r2SCAN predicts that Ag5 F8 In1 (space group No. 12) has an elastic constant (C46) of 0.2 GPa.
r²SCAN+rVV10 shifted to the HSE06 gap predicts that C11H11Cl2N3O3 (space group P-1) has a refractive index at 589 nm (at 39° from b) of 1.52, a refractive index at 589 nm (at 25° from c) of 1.90 and a refractive index at 589 nm (at 36° from a) of 2.15.
r²SCAN+rVV10 predicts that B1 Cs1 Na2 S3 (space group No. 59) has a quadrupole coupling size (Na) of 1.73 MHz, a highest NQR line (Na) of 0.867 MHz, a field gradient Vzz (B) of 2.38 ×10²¹ V/m², a field gradient's asymmetry (B) of 0.08, a quadrupole coupling size (B) of 2.33 MHz and a highest NQR line (B) of 1.17 MHz.
r2SCAN predicts that Au4 Cu1 Mg5 (space group No. 123) has a shear modulus of 34.3 GPa, a Young's modulus of 91.3 GPa, a Poisson ratio of 0.33, a density of 9.47 g/cm³, a hydrostatic bulk modulus of 89.2 GPa and a universal anisotropy index of 2.6.
r2SCAN gives ordered Zr0.25Ti0.75N (space group No. 221) an interband ε2 (0.5 eV) of 22, an interband ε2 (0.75 eV) of 5.5, an interband ε2 (1 eV) of 3.6, an interband ε2 (1.25 eV) of 2.9, an interband ε2 (1.5 eV) of 1.4 and an interband ε2 (2 eV) of 1.3.
r2SCAN predicts that Hf1 Mn1 Nb1 (space group No. 74) has a shear modulus of 62.8 GPa, a Young's modulus of 161 GPa, a Poisson ratio of 0.28, a density of 10.2 g/cm³, a hydrostatic bulk modulus of 121 GPa and a universal anisotropy index of 0.13.
r2SCAN gives Ba2 Ni1 Pt3 Sb4 (space group No. 115) a field gradient Vzz (Ba) of 2.34 ×10²¹ V/m², a field gradient's asymmetry (Ba) of 0.70, a quadrupole coupling size (Ba) of 13.3 MHz, a highest NQR line (Ba) of 7.19 MHz, a field gradient Vzz (Ni) of -0.77 ×10²¹ V/m² and a field gradient's asymmetry (Ni) of 0.00.
r2SCAN gives K1 Nb1 O7 Si2 (space group No. 100) an energy above hull of 0.0 meV/atom, a cohesive energy of 6.26 eV/atom and a density of 3.19 g/cm³.
r2SCAN predicts that LaScZn2In2 (space group P3m1) (remark: metallic, and in good metals electrons carry most of the heat) has a bulk over shear modulus of 1.40, a longitudinal sound speed of 4.51 km/s, a transverse sound speed of 2.73 km/s, a mean sound speed of 3.01 km/s, a Debye temperature of 316 K and a minimum lattice thermal conductivity of 0.69 W/(m K).
r2SCAN predicts that Bi2 Ta1 Ti8 (space group No. 12) has a sizes of spin moments (with spin-orbit coupling, Ta) of 0.15 μB.
r2SCAN predicts that B2 Fe3 Ta1 (space group No. 191) has a plasma frequency of 3.15 eV, a rms Fermi velocity of 3.09 ×10⁵ m/s, a resistivity times mean free path of 16.2 ×10⁻¹⁶ Ω m², a lowest plasma frequency of 2.95 eV, a highest plasma frequency of 3.52 eV and a resistivity times mean free path along best axis of 14.4 ×10⁻¹⁶ Ω m².
r2SCAN gives B2 Fe2 N3 Y3 (space group No. 139) a volume of 12.2 Å³ per atom.
r2SCAN predicts that 99Ru Mössbauer spectroscopy of Hf1 In1 Ru2 (space group No. 123) has an isomer shift against Ru metal (Ru) of -0.44 mm/s, a quadrupole coupling (Ru) of -0.23 mm/s, a field gradient Vzz (Ru) of -2.99 ×10²¹ V/m² and a field gradient's asymmetry (Ru) of 0.00.
r²SCAN+U+rVV10 predicts that Cl6 In1 Sn1 Ti1 (space group No. 5) has an electrons per atom (filled shells, In 5s) of 1.9, a band centre from the valence band top (filled shells, In 5s) of -2.50 eV, an electrons per atom (filled shells, In 5p) of 0.7, an electrons per atom (filled shells, Ti 3d) of 2.4, a band centre from the valence band top (filled shells, Ti 3d) of -2.63 eV and an electrons per atom (filled shells, Sn 5s) of 1.9.
r2SCAN predicts that Fe2 In1 Sc6 (space group No. 71) has a resistivity times mean free path along worst axis of 61.9 ×10⁻¹⁶ Ω m² and a spin polarisation of current of 29 %.
r2SCAN gives Ga1 Y2 Zn16 (space group No. 160) a mean Bader charge (Y) of 1.62 e, a mean Bader charge (Zn) of -0.18 e and a mean Bader charge (Ga) of -0.30 e.
r2SCAN gives Fe5 Nb1 (space group No. 216) a field gradient Vzz (Nb) of 0.00 ×10²¹ V/m².
r2SCAN predicts that Al1 C1 Cr1 Nb1 (space group No. 186) has a nearest neighbours (Cr–C) of 2.00 Å, a nearest neighbours (Nb–C) of 2.19 Å and a nearest neighbours (Cr–Al) of 2.76 Å.
r2SCAN gives palmierite-type Sr3V2O8 a mean Bader basin volume (Sr) of 16.5 Å³, a mean Bader basin volume (V) of 7.2 Å³ and a mean Bader basin volume (O) of 14.9 Å³.
r2SCAN predicts that VRh4Zn3 (space group Pmmm) has a mean interband ε2 from 800 to 2500 nm of 38.
r²SCAN+rVV10 gives S1 Y2 (space group No. 164) a mean Bader basin volume (Y) of 25.0 Å³ and a mean Bader basin volume (S) of 26.7 Å³.
r2SCAN gives Ta2Si2O8(SO4) (space group Cc) an elastic constant (C44) of 48.9 GPa, an elastic constant (C55) of 49.9 GPa, an elastic constant (C66) of 55.5 GPa, an elastic constant (C15) of -3.0 GPa, an elastic constant (C25) of -16.5 GPa and an elastic constant (C35) of -11.5 GPa.
r2SCAN gives P1 Pd3 Sr4 (space group No. 25) a colour CIELAB (L*) of 67, a colour CIELAB (a*) of 2, a colour CIELAB (b*) of 0.00 and a colour CIELAB (C*) of 2.
r2SCAN gives Ru1 Ta2 Zr2 (space group No. 139) a colour CIELAB (L*) of 80, a colour CIELAB (a*) of -2, a colour CIELAB (b*) of 3 and a colour CIELAB (C*) of 4.
r2SCAN predicts that Sc4CoRu2Sn (space group R-3m) has a quadrupole coupling size (Ru) of 9.91 MHz, a highest NQR line (Ru) of 2.97 MHz, a field gradient Vzz (Sn) of -0.90 ×10²¹ V/m² and a field gradient's asymmetry (Sn) of 0.00.
r2SCAN gives NiRh14Al (space group P4/mmm) a formation energy of -0.11 eV per atom.
r²SCAN+rVV10 gives Cs1 Te8 Y5 (space group No. 12) an energy above hull of 6 meV/atom, a cohesive energy of 4.72 eV/atom, a density of 5.18 g/cm³ and a formation energy with spin-orbit coupling of -1.675 eV/atom.
r²SCAN+rVV10 shifted to the HSE06 gap gives C12H10CuN2O8 (space group P-1) a refractive index at 589 nm (at 48° from a) of 1.52, a refractive index at 589 nm (at 44° from c) of 2.06 and a refractive index at 589 nm (at 42° from b) of 2.34.
r²SCAN+U predicts that Ca1 Co2 O10 P2 (space group No. 70) has a mean Bader charge (Ca) of 1.69 e, a mean Bader charge (Co) of 1.75 e, a mean Bader charge (P) of 3.87 e and a mean Bader charge (O) of -1.29 e.
r2SCAN predicts that Au2 Pt3 (space group No. 166) has a reflectance (450 nm) of 62 %, a reflectance (550 nm) of 67 %, a reflectance (633 nm) of 70 % and a reflectance (650 nm) of 71 %.
r2SCAN predicts that Ir6 Ti1 Zn5 (space group No. 65) has a permittivity at 633 nm (ε1) of 5.1 and a permittivity at 633 nm (ε2) of 15.
r²SCAN+U gives Li2V3SbO8 (space group R-3m) a nearest neighbours (V–O) of 1.99 Å, a nearest neighbours (Li–O) of 2.00 Å and a nearest neighbours (Sb–O) of 2.00 Å.